First-principles data

rev-vdW-DF2 run on trigonal ordered WVS₀.₅Te₃.₅ in No. 156 finished: net moment = 0.1 μB/atom
r2SCAN+rVV10 run on monoclinic Ti₂ZrMoSe₈ (titanium zirconium molybdenum selenide) in No. 12, -1.5% biaxial strain in the (100) plane finished: volume = 22 Å³/atom
DFT (PBEsol) run on cubic BaCaRuGaO₆ in No. 216 (remark: not the ground state) finished: largest spin moment on one atom = 1.551 μB
HSE06 hybrid DFT run on chalcopyrite ZnSiAs2 in I-42d, -1.2% biaxial strain in the (110) plane finished: strain normal to the (110) plane = 0.720 %
HSE06 hybrid DFT run on tetragonal Mo₅Ge₃ (molybdenum germanide) in No. 140, +0.75% shear strain between [100] and [001] finished: density of states within about 0.4 eV of the Fermi level = 0.482 states/eV per atom, energy relative to the unstrained cell = 0.257 meV/atom, shear stress = 0.741 GPa
HSE06 hybrid DFT run on trigonal Mg₃Zn₃S₄Se₂ in No. 156 finished: calculated band gap = 3.1 eV
HSE06 hybrid DFT run on K2SnSeTe in P21/m (remark: doubtful) finished: onset of strong absorption (10 per μm) = 1.893 eV, reflectance at 589 nm = 35.13 %
r2SCAN meta-GGA run on trigonal MgZn₅S₄Se₂ in No. 156, at 1 GPa finished: volume = 21 Å³/atom
DFT (PBEsol) run on tetragonal Cr₇Ge (chromium germanide) in No. 139 (remark: doubtful) finished: density of states within about 0.2 eV of the Fermi level = 0.675 states/eV per atom, spin polarisation near the Fermi level = -10.07 %, largest spin moment on one atom = 0.791 μB
PET-OMAD-S (machine-learned potential) run on tetragonal SrZn₂InGe (strontium zinc indium germanide) in No. 107 finished: volume = 21 Å³/atom
r2SCAN+D3(BJ) run on C6H14AuN4O12 in P-1 finished: energy of formation = -0.8 eV/atom
r2SCAN meta-GGA run on NaYSSe in R3m finished: hole mass (harmonic mean over directions) = 0.573 m_e, median energy of the optical transitions = 6.248 eV